Calculated properties

bare Ge(100), with buckled dimers (p(2×2)), surface Ge atom (bonded to 3 Ge, and to O of the adsorbate; 0.4 Å below the adsorbate-free surface's top heavy atom) beside the adsorbed product of the step H2O → OH* + H* (H2O dissociates at a bond to H), coverage 0.78 per nm² | HSE06 ΔSCF on r²SCAN+rVV10 geometries (remark: a 3p hole stands in for the 3d one; the product may have lower forms) | core-level Ge 3d5/2 binding energy (from the vacuum level of the adsorbate-free surface, calibrated to one measured line): 34.43 eV | core-level Ge 3d5/2 binding-energy shift (relative to the substrate's own line): 0.61 eV
(100)-oriented Si₀.₅Ge₀.₅ with a bare surface (tilted dimers, p(2×2) superstructure), surface Ge atom (bonded to 2 Si and Ge, and to Si of the adsorbate; 0.4 Å below the adsorbate-free surface's top heavy atom) beside reacted trisilylamine (split into SiH3 (on Ge) and H6NSi2 (on Si)), coverage = 0.82/nm2 | r²SCAN ΔSCF on r²SCAN+rVV10 geometries (remark: its lab check passed, but had no case like this; one random arrangement of the alloy; a 3p hole stands in for the 3d one; other products may be lower) | core-level Ge 3d5/2 binding energy (from the vacuum level of the adsorbate-free surface, calibrated to one measured line): 33.99 eV | core-level Ge 3d5/2 binding-energy shift (relative to the substrate's own line): 0.08 eV | initial-state part of the Ge 3d5/2 shift (relative to the substrate's own line): -0.01 eV | final-state (screening) part of the Ge 3d5/2 shift (relative to the substrate's own line): 0.09 eV